Within PET-OMAD-S+D3(BJ) (machine-learned potential), the point defect Sn_Sb in Bi2Sb2S3 (R-3m) (substitution level 1/8) is found to have a substitution energy E_sub of 0.11 eV.
MgTi4O8(0 0 1) (F-43m) (film 12.6 angstroms in thickness) was studied in DFT (PBEsol) (remark: doubtful: the k-mesh, or the interpolation on it, may be too coarse), where its work function equals 3.38 eV.
A (100) film of Ba3Al2GeSi (about 11 Å thick (on the ordered crystal's own axes), with Zn for the outermost Al) was studied in hybrid DFT (HSE06), where its theoretical band gap equals 0.00 eV.
Within DFT (r2SCAN), TaNb2Ge6(0 0 1) (C222) (film 20.2 angstroms in thickness) is found to have a surface energy of 1.82 J m-2.
Within hybrid DFT (HSE06), CdSn3Se4(1 1 0) (P4/mmm) (film 8.8 angstroms in thickness) is found to have an ionization potential (IP) of 4.11 eV.
RhGe4(10-10) (P3121) (film 14.3 angstroms in thickness) was studied in DFT (r2SCAN), where its average nearest-neighbor distance ⟨dNN⟩ equals 2.493 Å, its film thickness (nucleus to nucleus) equals 13.22 Å and its minimum nearest-neighbour distance equals 2.362 Å.
The point defect As_In^0 (site 2 of 3) in In3Al5PAs7 (Pm) (32-atom supercell, elemental reference states) was studied in hybrid DFT (HSE06) (remark: doubtful: it includes the strain energy of another functional's geometry), where its formation energy equals 2.08 eV.
The point defect V_Ge^0 in Y3PtAl3Ge2 (P-62m) (cell size N_atoms = 27) was studied in r2SCAN+SOC, where its electronic density of states near the Fermi level (within about 0.4 eV) equals 0.370 states/eV per atom.
Within r2SCAN+rVV10, the point defect V_Ag^0 in SrPdAg4 (F-43m) (cell size N_atoms = 24) is found to have an electronic density of states near the Fermi level (within about 0.4 eV) of 0.289 states/eV per atom.
Within DFT (r2SCAN), the point defect Si_Ga (8-fold site) in Au8Ga3Sn2 (C2/m) (substitution level 1/6) is found to have an electronic density of states near the Fermi level (within about 0.4 eV) of 0.297 states/eV per atom.
A (110) film of Al2SbBi (roughly 9 Å in thickness, outermost Bi sites occupied by P) was studied in HISS, where its theoretical lowest direct band-gap energy E_dir equals 1.681 eV.
Within DFT (r2SCAN), the point defect P_Te in Cu3VSe2Te2 (Cmm2) (substitution level 1/8) is found to have a unit-cell edge length a of 7.972 Å, a b-axis length of 8.194 Å, a unit-cell edge length c of 5.714 Å, a doped-site bond distance d_avg, averaged over the 4 nearest neighbours of 2.257 Å and a relative change in mean atomic volume of -1.633 %.
The point defect Li_i^0 in FeAsO4 (P-1) (cell size N_atoms = 36) was studied in DFT (r2SCAN), where its theoretical E_gap (HOMO-LUMO) equals 0.000 eV.
Within optB88-vdW, Sb substituting for Al in Pt3Al (P4/mbm) (1 in 8) is found to have an electronic density of states near the Fermi level (within about 0.4 eV) of 0.494 states/eV per atom.
α-cristobalite GeO2(1 0 0) (P41212) (film 5.0 angstroms in thickness) was studied in r2SCAN+rVV10, where its surface energy equals 0.73 J m-2.
A sheet of Pt3Sn2SeS9 (Cm) (1 ML) was studied in SCAN+rVV10 (remark: doubtful), where its electron affinity χ equals 4.81 eV.
V3GaO8 (P1) was studied in rMS-RPBEl, where its theoretical maximum bandgap in the neighbourhood of the Fermi energy equals 1.050 eV and its theoretical E_gap (HOMO-LUMO) equals 0.000 eV.
Ga7P3As4 (R3) was studied in hybrid DFT (HSE06), where its theoretical maximum bandgap in the neighbourhood of the Fermi energy equals 1.970 eV and its theoretical E_gap (HOMO-LUMO) equals 1.970 eV.
Within hybrid DFT (HSE06), the (010) surface of Pb4SnS2Se3 (Cm) (6.4 Å film) is found to have an ionization potential (IP) of 4.71 eV.
Within DFT (r2SCAN), the point defect As_Se in Hg2Zn2SeTe3 (R3m) (substitution level 1/4) is found to have a substitution energy E_sub of 1.36 eV.
Ag4Pt5 (I4/mmm) was studied in hybrid DFT (HSE06), where its E_form equals 0.02 eV per atom.
Pt3Ni5 (R3m) was studied in MACE-MPA-0 (machine-learned potential), where its bulk modulus K equals 221 GPa.
Within PBEsol+DMFT, TiIrZnGa (F-43m) is found to have a theoretical band gap of 0.31 eV.
Within hybrid DFT (HSE06), Y2NiZn(1 1 0) (Fm-3m) (film 12.1 angstroms in thickness) (remark: doubtful: it includes the strain energy of another functional's geometry) is found to have a surface energy of 1.06 J m-2.